Simulation summary

Calculations on MnZn3SeTe3 (Amm2) with PET-OMat-S (machine-learned potential) yield a ΔHf of -0.45 eV/atom.

With r2SCAN+D3(BJ)-ATM, we obtain for zirconium germanate (P2/c) a ΔHf of -2.66 eV/atom.

Calculations on a 2D sheet of ferrous bromide with PBEsol yield a ΔHf of -0.54 eV/atom.

Calculations on vacancy-ordered double perovskite Cs2SnCl6 (Fm-3m) with MACE-MPA-0 (machine-learned potential) yield a ΔHf of -1.66 eV/atom.

With PBE, we obtain for PtHfSi (F-43m) a ΔHf of -0.98 eV/atom.

With LDA, we obtain for ordered SnS1.6Se0.4 (P3m1) a ΔHf of -0.49 eV/atom.

With LAK, we obtain for ordered Hf0.5Zr0.5N (C2/m) (remark: doubtful: it includes the strain energy of another functional's geometry) a ΔHf of -1.82 eV/atom.

With PET-MAD-S 1.6 (machine-learned potential), we obtain for a 2D sheet of ordered AlSe0.75S0.25 a ΔHf of -0.87 eV/atom.

With r2SCAN, we obtain for Sn2CaBaO6 (I-42m) a ΔHf of -2.43 eV/atom.

With LDA, we obtain for WMo7N8 (P3m1) (remark: doubtful: it includes the strain energy of another functional's geometry) a ΔHf of -0.81 eV/atom.

Calculations on strontia (P63/mmc) with PBE+D3(BJ) yield a ΔHf of -2.77 eV/atom. Measurements on SrO (Fm-3m) find a formation enthalpy of -590.4 kJ/mol (298 K).

With PET-MAD-S 1.6 (machine-learned potential), we obtain for GaInAsSb (Pmm2) a ΔHf of -0.28 eV/atom.

Calculations on Sn4WS10 (P-3m1) with r2SCAN+rVV10 (remark: doubtful: it includes the strain energy of another functional's geometry) yield a ΔHf of -0.53 eV/atom.

Calculations on cubic potassium hexabromostannate with LDA yield a ΔHf of -1.47 eV/atom. Measurements on K2SnBr6 (phase not stated) find a formation enthalpy of -1218 kJ/mol, or -1.4026 eV/atom (298 K).

Calculations on NiFeKF5 (Imma) with PBE+U yield a ΔHf of -2.50 eV/atom.

Calculations on MnCu7Bi4 (Amm2) with PBE yield a ΔHf of 0.12 eV/atom.

With PBEsol, we obtain for Ga3P2As (P3m1) a ΔHf of -0.37 eV/atom.

Calculations on vanadium disulfide (Pbcn) with MACE-MPA-0 (machine-learned potential) yield a ΔHf of -0.74 eV/atom.

With PBE, we obtain for In6ZnSiN8 (Pm) (remark: doubtful: it includes the strain energy of another functional's geometry) a ΔHf of 0.02 eV/atom.

Calculations on potassium hexachloromolybdate(IV) (Fm-3m) with SCAN (remark: doubtful: it includes the strain energy of another functional's geometry) yield a ΔHf of -1.65 eV/atom. Measurements on K2MoCl6 (Fm-3m) find a formation enthalpy of -1464 kJ/mol.

Calculations on Sn2Zn3Ag3 (Pm) with r2SCAN yield a ΔHf of 0.09 eV/atom.

With r2SCAN, we obtain for B-type scandia (C2/m) (remark: doubtful: it includes the strain energy of another functional's geometry) a ΔHf of -3.82 eV/atom. In the lab, Sc2O3 (Ia-3) shows a formation enthalpy of -1905 kJ/mol.

Calculations on Al2BeP2S (P-6m2) with rSCAN (remark: doubtful: it includes the strain energy of another functional's geometry) yield a ΔHf of -0.43 eV/atom.

With PBEsol, we obtain for Co3W3Ge2Si (P-6) a ΔHf of -0.14 eV/atom.

With rev-vdW-DF2, we obtain for ordered GaSe0.5S0.5 (P3m1) (remark: doubtful: it includes the strain energy of another functional's geometry) a ΔHf of -0.65 eV/atom.

With PBEsol, we obtain for GeSi7C7Sn (P3m1) a ΔHf of 0.10 eV/atom.

Calculations on HgNiO4 (Amm2) with rev-vdW-DF2 yield a ΔHf of -0.17 eV/atom.

With PBE+D3(BJ), we obtain for NbMo2TaS8 (Imm2) a ΔHf of -1.07 eV/atom.

With vdW-DF-cx, we obtain for sodium cobalt oxide (Pmmn) (remark: doubtful: it includes the strain energy of another functional's geometry) a ΔHf of -1.36 eV/atom.

Calculations on CoCu2KF7 (C2/c) with PBE+U yield a ΔHf of -2.21 eV/atom.

With SevenNet-0 (machine-learned potential), we obtain for Ti2SrPbO6 (P4/mmm) a ΔHf of -2.76 eV/atom.

With PBEsol+D3(BJ), we obtain for AlGaNP (P3m1) (remark: doubtful: it includes the strain energy of another functional's geometry) a ΔHf of -0.48 eV/atom.